We ran harmonic transition-state theory on r²SCAN+rVV10//rev-vdW-DF2 on the surface reaction CCHCH2CCCH2CH2CO(ads) + O(ads) → CCHCHCCCH2CH2CO(ads) + OH(ads) on Ru(0001) (remark: the same calculation in rev-vdW-DF2 missed its lab check on barriers) and found that its log10 of the forward rate constant in s⁻¹ (200 °C, per site at unit coverages) is -2.2, its log10 of the forward rate constant in s⁻¹ (300 °C, per site at unit coverages) is 0.5, its log10 of the forward rate constant in s⁻¹ (400 °C, per site at unit coverages) is 2.5 and its log10 of the backward rate constant in s⁻¹ (300 °C, per site at unit coverages) is 3.6.

When the reaction CuCl* + H* → Cu* + HCl* on Al-terminated θ-CuAl2(001) is calculated with harmonic transition-state theory on RPBE//rev-vdW-DF2 (remark: a lower minimum lies just before the saddle), the log10 of the forward rate constant in s⁻¹ (200 °C, per site at unit coverages) is -1.5, the log10 of the forward rate constant in s⁻¹ (300 °C, per site at unit coverages) is 1.1 and the log10 of the forward rate constant in s⁻¹ (400 °C, per site at unit coverages) is 3.0.

When the reaction TiCl3* → TiCl2* + Cl* on Si-terminated C49-TiSi2(021) (axes a < c < b) is calculated with harmonic transition-state theory on RPBE//rev-vdW-DF2 (remark: the surface itself rearranges), the log10 of the forward rate constant in s⁻¹ (200 °C) is 12.0, the log10 of the forward rate constant in s⁻¹ (300 °C) is 12.2, the log10 of the forward rate constant in s⁻¹ (400 °C) is 12.3 and the log10 of the backward rate constant in s⁻¹ (300 °C, per site at unit coverages) is 8.3.

When the dissociation of adsorbed CCHCHCHC to adsorbed CHCHCHC and C on the Rh(111) surface with atomic oxygen preadsorbed at a coverage of 6.0 nm⁻² (1.01 nm² cell) is calculated with harmonic transition-state theory on r²SCAN+rVV10//rev-vdW-DF2 (remark: the same calculation in rev-vdW-DF2 missed its lab check on clean surfaces' barriers; the slab's lower magnetic state isn't used), the log10 of the forward rate constant in s⁻¹ (200 °C) is -3.9, the log10 of the forward rate constant in s⁻¹ (300 °C) is -1.1, the log10 of the forward rate constant in s⁻¹ (400 °C) is 1.0 and the log10 of the backward rate constant in s⁻¹ (300 °C, per site at unit coverages) is 6.0.

We ran harmonic transition-state theory on RPBE//rev-vdW-DF2 on the dissociation of adsorbed CH3NH2 to adsorbed CH3 and NH2 on N-terminated ε-TaN(10-11) and found that its log10 of the forward rate constant in s⁻¹ (200 °C) is -5.7, its log10 of the forward rate constant in s⁻¹ (300 °C) is -2.5, its log10 of the forward rate constant in s⁻¹ (400 °C) is -0.2, its log10 of the backward rate constant in s⁻¹ (300 °C, per site at unit coverages) is -15.1 and its log10 of the reaction probability per collision from the gas (300 °C) is -8.7.

We ran harmonic transition-state theory on optB88-vdW//rev-vdW-DF2 on CHCCHCC* dissociation to CCCHCC* + H* on the NiAl(110) surface exposing both Al and Ni (remark: the same calculation in rev-vdW-DF2 missed its lab check on barriers) and found that its log10 of the forward rate constant in s⁻¹ (200 °C) is 3.0, its log10 of the forward rate constant in s⁻¹ (300 °C) is 4.8, its log10 of the forward rate constant in s⁻¹ (400 °C) is 6.1 and its log10 of the backward rate constant in s⁻¹ (300 °C, per site at unit coverages) is 6.5.

We ran harmonic transition-state theory on RPBE//rev-vdW-DF2 on the reaction Al(CH3)F* → AlF* + CH3* on Mo(111) and found that its log10 of the forward rate constant in s⁻¹ (200 °C) is 9.4, its log10 of the forward rate constant in s⁻¹ (300 °C) is 10.2, its log10 of the forward rate constant in s⁻¹ (400 °C) is 10.8 and its log10 of the backward rate constant in s⁻¹ (300 °C, per site at unit coverages) is 10.7.

When the reaction MoHCp2* → MoCp2* + H* on Mo/Si-terminated tetragonal MoSi2(110) is calculated with harmonic transition-state theory on r²SCAN+rVV10//rev-vdW-DF2 (remark: the same calculation in rev-vdW-DF2 missed its lab check on barriers), the log10 of the forward rate constant in s⁻¹ (200 °C) is 7.0, the log10 of the forward rate constant in s⁻¹ (300 °C) is 8.2, the log10 of the forward rate constant in s⁻¹ (400 °C) is 9.0 and the log10 of the backward rate constant in s⁻¹ (300 °C, per site at unit coverages) is 7.6.